First-principles data

GGA-PBEsol gives Ti2Rh3 in I4/mmm a bulk modulus of 212 GPa.
r2SCAN meta-GGA gives a neutral vacancy on the palladium sublattice in a sheet of palladium selenite (calculated in a cell of 40 atoms) an ionization potential of 5.8 eV.
r2SCAN+rVV10 predicts that a two-dimensional (2D) nanosheet of Ge₂SSe in P2₁/c (1 monolayer) (remark: doubtful: it relaxed to a cell whose proportions differ from the given one's by over 8%) has an electron affinity of 3.4 eV.
MS0 gives a substitutional bismuth impurity at the arsenic site (next to 4 Y and 2 Zr) in Y₃ZrAs₄ in Cmmm (site fraction 1/16) a density of states within about 0.4 eV of the Fermi level of 0.252 states/eV per atom.
BEEF-vdW predicts that a substitutional osmium impurity at the iron site in MnFeGe in Pmmn (site fraction 1/8) (remark: doubtful: it includes the strain energy of another functional's geometry) has a substitution energy of 0.9 eV.
SevenNet-l3i5+D3(BJ) (machine-learned potential) predicts that a substitutional chlorine impurity at the tellurium site (next to 2 Cd and 2 Zn) in Cd₂Zn₂SeTe₃ in P4̄m2 (site fraction 1/12) has a substitution energy of -0.6 eV.
AM05 predicts that Ti₂TaSi₂ in P4/mbm (remark: doubtful: it includes the strain energy of another functional's geometry) has a formation energy of -0.9 eV/atom.
r2SCAN+SOC predicts that PdAuIn(112̄0) surface in R3̄m (d_slab = 8.8 Å) has a density of states within about 0.2 eV of the Fermi level of 0.327 states/eV per atom.
GGA-PBEsol predicts that RbCdInI₅Br in P1 has a formation energy of -1.0 eV/atom.
r2SCAN meta-GGA predicts that a neutral platinum-on-silver antisite in Pt₃Ag in C2/m (in the silver-rich limit, using a cell of 36 atoms) has a formation energy of 0.2 eV.
DFT-LDA predicts that half-Heusler lithium magnesium nitride(110) surface (d_slab = 8.8 Å) has a surface energy of 1.6 J/m2.
optB86b-vdW predicts that RuIrO₄(110) surface in I4₁md (d_slab = 6.7 Å) (remark: doubtful: it includes the strain energy of another functional's geometry) has a surface energy of 2.2 J/m2.
GGA-PBEsol gives a neutral vacancy on the phosphorus sublattice in In₂PAs in P3m1 (calculated in a cell of 36 atoms) (remark: doubtful) a theoretical widest gap near the Fermi level of 0.219 eV.
HSE06 hybrid DFT predicts that a substitutional tantalum impurity at the scandium site in Sc₂Si₃ in Fdd2 (site fraction 1/12) has a density of states within about 0.4 eV of the Fermi level of 0.291 states/eV per atom.
r2SCAN+D3(BJ) gives the (110) surface of YSc2Pd3 in P4/mmm (4.7 Å film) a work function of 3.2 eV.
r2SCAN meta-GGA gives W substituting for Ta in TaRhNiZn in I-4m2 (1 in 8) a lattice constant a of 3.875 Å, a lattice constant c of 7.254 Å, a mean distance from the doped site to its 12 nearest neighbours of 2.663 Å and a change in volume per atom of -0.416 %.